DFT results

- (010) Ba<sub>2</sub>Bi<sub>3</sub> surface [No. 71]: r²SCAN+rVV10 γ<sub>surf</sub> 0.54 J m-2
- (21-31) La<sub>6</sub>UO<sub>12</sub> surface [No. 148]: r2SCAN meta-GGA γ<sub>surf</sub> 0.88 J m-2
- (2-1-16) InSnS<sub>3</sub> surface [No. 148]: r²SCAN+rVV10 (remark: perhaps lowered by a distortion) γ<sub>surf</sub> 0.33 J m-2
- (011) Cu<sub>2</sub>ZnSnTe<sub>2</sub>Se<sub>2</sub> surface [No. 1]: r²SCAN+rVV10 (remark: may be polar) γ<sub>surf</sub> 0.55 J m-2
- Li2SiS3 [Cc], (021) surface: r²SCAN+rVV10 γ<sub>surf</sub> 0.60 J m-2
- PdBi [P63/mmc], (10-12) surface: r2SCAN meta-GGA γ<sub>surf</sub> 0.76 J m-2
- (110) NaAlO<sub>2</sub> surface [No. 33]: r2SCAN meta-GGA γ<sub>surf</sub> 1.38 J m-2
- (0001) Sc<sub>2</sub>AlB<sub>2</sub> surface [No. 187]: r2SCAN meta-GGA γ<sub>surf</sub> 1.49 J m-2
- Na2MgGeO4 [Pc], (230) surface: r2SCAN meta-GGA (remark: may be polar) γ<sub>surf</sub> 0.93 J m-2
- (0001) ScMg<sub>3</sub>Rh<sub>4</sub> surface [No. 166]: r2SCAN meta-GGA γ<sub>surf</sub> 2.00 J m-2
- (111) pyrochlore Lu<sub>2</sub>Sn<sub>2</sub>O<sub>7</sub> surface: r2SCAN meta-GGA (remark: may be polar) γ<sub>surf</sub> 1.56 J m-2
- (001) BiOS surface [No. 139]: r²SCAN+rVV10 (remark: may be polar) γ<sub>surf</sub> 0.69 J m-2